Computed values

trigonal Ti2VSnSe8 (P-3m1) (ε_biax = -2.4% in the (0001) plane) was studied in PBE+D3(BJ), where its unit-cell edge length a equals 3.481 Å, its c-axis lattice parameter equals 23.82 Å, its density equals 5.961 g/cm3, its mean distance to the closest neighbouring atom equals 2.559 Å, its shortest Se–neighbor distance in the first coordination shell equals 2.506 Å and its longest Se–neighbour distance in the first coordination sphere equals 2.647 Å. tetragonal Ti3Si5C8 (P-4) was studied in DFT (LDA), where its direction-averaged hole mass m_h (harmonic mean) equals 1.367 m0.